CoRh2Se4 in C2/m by r²SCAN -> energy of formation -0.4 eV per atom
KHgTl in Pnma by r²SCAN -> net moment 0.0 μB per atom
MgTiO2 in R3m by r2SCANh -> volume 9 Å³ per atom
CsTe2O6 in R-3m by r²SCAN -> bulk modulus 116 GPa